Calculated properties

Within r²SCAN+rVV10, the band of the C-C stretch of CH3 bonded to C (mixed with the N-C stretch of CH2 bonded to C and N; the lower in wavenumber of 2 such; one mode per cell) at the reacting site after the step (O)2Hf(NEtMe)2* + H2O → (O)2Hf(NEtMe)(OH)* + HNEtMe (earlier: Hf(NEtMe)4 binds at O-H and loses NEtMe as HNEtMe, then the grafted group loses NEtMe as HNEtMe to another O-H) on a-SiO<sub>2</sub> with 4.1 surface OH sites per nm² (1.5 nm² cell) (remark: one small patch, and a learned potential made the glass; the product may have lower forms) is found to have a mean length of the bonds involved in the stretch of 1.524 Å, an axial component of the bond's Cartesian interatomic force constant of 17.8 eV/Å² and a relative weight of the specified vibration in the band of 27 %.